r²SCAN+rVV10 gives melt-quenched amorphous Al0.75Hf0.25O1.625 (remark: a learned potential made the glass) a mass density ρm of 5.107 g/cc, an E of 156 GPa, an average number of nearest neighbors per cation of 5.05, an average bond length of 1.904 Å and a formation energy of -3.36 eV atom⁻¹. r²SCAN+rVV10 predicts that amorphous Ge21Te40S39 (remark: a learned potential made the glass) has a mass density ρm of 4.164 g/cc, an E of 17.7 GPa, a ⟨CN⟩ of 2.47, an average bond length of 2.435 Å and a formation energy of -0.117 eV atom⁻¹. r²SCAN+rVV10 gives melt-quenched amorphous Hf0.17Te0.83O2 (remark: a learned potential made the glass) a mass density ρm of 5.989 g/cc, an E of 52.6 GPa, an average number of nearest neighbors per cation of 4.40, an average bond length of 1.997 Å and a formation energy of -1.53 eV atom⁻¹. r²SCAN+rVV10 gives amorphous Si25Ag9Se66 (remark: a learned potential made the glass) a mass density ρm of 4.159 g/cc, an E of 22.0 GPa, a ⟨CN⟩ of 2.90, an average bond length of 2.400 Å and a formation energy of -0.281 eV atom⁻¹. r²SCAN+rVV10 predicts that melt-quenched amorphous LaHfOxNy (La:Hf = 54:46, O:N = 85:15) (remark: a learned potential made the glass) has a mass density ρm of 7.679 g/cc, an E of 100 GPa, an average number of nearest neighbors per cation of 6.32, an average bond length of 2.329 Å and a formation energy of -3.41 eV atom⁻¹. DFT-r2SCAN gives a-Co0.56Fe0.29B0.15 (remark: a learned potential made the glass) a mass density ρm of 8.121 g/cc, a ⟨CN⟩ of 12.4, an average bond length of 2.455 Å and a formation energy of 0.0306 eV atom⁻¹. DFT-r2SCAN gives a-Co0.62Fe0.17B0.21 (remark: a learned potential made the glass) a mass density ρm of 8.102 g/cc, a ⟨CN⟩ of 12.2, an average bond length of 2.411 Å and a formation energy of 0.00929 eV atom⁻¹. r²SCAN+rVV10 gives melt-quenched amorphous Sb0.11Te0.55Se0.34 (remark: a learned potential made the glass) a mass density ρm of 5.441 g/cc, an E of 19.9 GPa, a ⟨CN⟩ of 2.37, an average bond length of 2.719 Å and a formation energy of 0.0427 eV atom⁻¹. r²SCAN+rVV10 gives melt-quenched amorphous Ge0.15Te0.59Se0.26 (remark: a learned potential made the glass) a mass density ρm of 5.153 g/cc, an E of 17.3 GPa, a ⟨CN⟩ of 2.37, an average bond length of 2.618 Å and a formation energy of 0.00712 eV atom⁻¹. r²SCAN+rVV10 gives melt-quenched amorphous Ta0.58Nb0.42O2.5 (remark: a learned potential made the glass) a mass density ρm of 5.801 g/cc, an E of 73.6 GPa, an average number of nearest neighbors per cation of 5.48, an average bond length of 1.947 Å and a formation energy of -2.93 eV atom⁻¹. r²SCAN+rVV10 predicts that melt-quenched amorphous Hf0.94Ta0.06O2.03 (remark: a learned potential made the glass) has a mass density ρm of 9.381 g/cc, an E of 142 GPa, an average number of nearest neighbors per cation of 6.34, an average bond length of 2.096 Å and a formation energy of -3.68 eV atom⁻¹. r²SCAN+rVV10 predicts that melt-quenched amorphous Ta0.67Hf0.33O2.335 (remark: a learned potential made the glass) has a mass density ρm of 7.990 g/cc, an E of 101 GPa, an average number of nearest neighbors per cation of 5.93, an average bond length of 2.019 Å and a formation energy of -3.23 eV atom⁻¹. r²SCAN+rVV10 predicts that amorphous Ta93Te7 oxide (remark: a learned potential made the glass) has a mass density ρm of 7.352 g/cc, an E of 83.2 GPa, an average number of nearest neighbors per cation of 5.50, an average bond length of 1.953 Å and a formation energy of -2.90 eV atom⁻¹. r²SCAN+rVV10 predicts that melt-quenched amorphous Hf0.81La0.19O1.905 (remark: a learned potential made the glass) has a mass density ρm of 8.734 g/cc, an E of 133 GPa, an average number of nearest neighbors per cation of 6.47, an average bond length of 2.186 Å and a formation energy of -3.76 eV atom⁻¹. r²SCAN+rVV10 gives melt-quenched amorphous Hf0.84W0.16O2.16 (remark: a learned potential made the glass) a mass density ρm of 8.503 g/cc, an E of 111 GPa, an average number of nearest neighbors per cation of 6.16, an average bond length of 2.068 Å and a formation energy of -3.40 eV atom⁻¹. DFT-r2SCAN predicts that a-Co0.68B0.12P0.2 (remark: a learned potential made the glass) has a mass density ρm of 7.698 g/cc, a ⟨CN⟩ of 11.4, an average bond length of 2.407 Å and a formation energy of -0.140 eV atom⁻¹. r²SCAN+rVV10 predicts that melt-quenched amorphous AlHfSiOxNy (Al:Hf:Si = 60:28:12, O:N = 70:30) (remark: a learned potential made the glass) has a mass density ρm of 5.283 g/cc, an E of 163 GPa, an average number of nearest neighbors per cation of 4.70, an average bond length of 1.913 Å and a formation energy of -2.70 eV atom⁻¹. r²SCAN+rVV10 predicts that melt-quenched amorphous AlOxNy (O:N = 54:46) (remark: a learned potential made the glass) has a mass density ρm of 3.110 g/cc, an E of 200 GPa, an average number of nearest neighbors per cation of 4.24, an average bond length of 1.849 Å and a formation energy of -2.30 eV atom⁻¹. DFT-r2SCAN gives a-Fe0.35Ni0.3B0.35 (remark: a learned potential made the glass) a mass density ρm of 7.369 g/cc, a ⟨CN⟩ of 11.6, an average bond length of 2.343 Å and a formation energy of -0.0704 eV atom⁻¹. r²SCAN+rVV10 predicts that amorphous Zn75Sn18Ga7 oxide (remark: a learned potential made the glass) has a mass density ρm of 5.867 g/cc, an E of 106 GPa, an average number of nearest neighbors per cation of 4.63, an average bond length of 2.011 Å and a formation energy of -1.64 eV atom⁻¹. r²SCAN+rVV10 predicts that melt-quenched amorphous Sn0.8Si0.15In0.05O1.975 (remark: a learned potential made the glass) has a mass density ρm of 5.954 g/cc, an E of 119 GPa, an average number of nearest neighbors per cation of 5.60, an average bond length of 2.025 Å and a formation energy of -1.90 eV atom⁻¹. r²SCAN+rVV10 predicts that amorphous Nb58Ti27Ga15 oxide (remark: a learned potential made the glass) has a mass density ρm of 4.357 g/cc, an E of 80.3 GPa, an average number of nearest neighbors per cation of 5.39, an average bond length of 1.941 Å and a formation energy of -2.84 eV atom⁻¹. r²SCAN+rVV10 predicts that melt-quenched amorphous As0.07Se0.93 (remark: a learned potential made the glass) has a mass density ρm of 4.190 g/cc, an E of 11.6 GPa, a ⟨CN⟩ of 2.08, an average bond length of 2.369 Å and a formation energy of 0.0703 eV atom⁻¹. r²SCAN+rVV10 gives melt-quenched amorphous Hf0.68Ba0.32O1.68 (remark: a learned potential made the glass) a mass density ρm of 7.868 g/cc, an E of 91.6 GPa, an average number of nearest neighbors per cation of 6.52, an average bond length of 2.350 Å and a formation energy of -3.60 eV atom⁻¹. r²SCAN+rVV10 gives melt-quenched amorphous Y0.57Sc0.43O1.5 (remark: a learned potential made the glass) a mass density ρm of 4.630 g/cc, an E of 120 GPa, an average number of nearest neighbors per cation of 6.04, an average bond length of 2.215 Å and a formation energy of -3.81 eV atom⁻¹. r²SCAN+rVV10 predicts that melt-quenched amorphous AlSiOxNy (Al:Si = 60:40, O:N = 69:31) (remark: a learned potential made the glass) has a mass density ρm of 3.014 g/cc, an E of 166 GPa, an average number of nearest neighbors per cation of 4.24, an average bond length of 1.777 Å and a formation energy of -2.47 eV atom⁻¹. r²SCAN+rVV10 gives melt-quenched amorphous SiAlSrOxNy (Si:Al:Sr = 62:32:6, O:N = 47:53) (remark: a learned potential made the glass) a mass density ρm of 3.080 g/cc, an E of 173 GPa, an average number of nearest neighbors per cation of 4.32, an average bond length of 1.853 Å and a formation energy of -2.00 eV atom⁻¹. a learned potential predicts that melt-quenched amorphous SiAlScOxNy (Si:Al:Sc = 72:17:11, O:N = 70:30) has a ρ_mass of 2.746 g/cc, an atomic number density ρ0 of 79.18 atoms/nm³ and a coordination number averaged over all cations of 4.203. r²SCAN+rVV10 predicts that melt-quenched amorphous Sn0.51In0.23Hf0.17Zn0.09O1.795 (remark: a learned potential made the glass) has a mass density ρm of 7.036 g/cc, an E of 121 GPa, an average number of nearest neighbors per cation of 5.73, an average bond length of 2.090 Å and a formation energy of -2.09 eV atom⁻¹. r²SCAN+rVV10 gives melt-quenched amorphous Bi0.65Pb0.35O1.325 (remark: a learned potential made the glass) a mass density ρm of 8.269 g/cc, an E of 31.7 GPa, an average number of nearest neighbors per cation of 4.44, an average bond length of 2.275 Å and a formation energy of -1.23 eV atom⁻¹. r²SCAN+rVV10 gives melt-quenched amorphous Al0.82La0.18O1.5 (remark: a learned potential made the glass) a mass density ρm of 3.957 g/cc, an E of 124 GPa, an average number of nearest neighbors per cation of 5.04, an average bond length of 1.996 Å and a formation energy of -3.33 eV atom⁻¹. r²SCAN+rVV10 predicts that melt-quenched amorphous In0.52Sn0.26Si0.13Al0.09O1.695 (remark: a learned potential made the glass) has a mass density ρm of 5.936 g/cc, an E of 111 GPa, an average number of nearest neighbors per cation of 5.40, an average bond length of 2.053 Å and a formation energy of -2.07 eV atom⁻¹.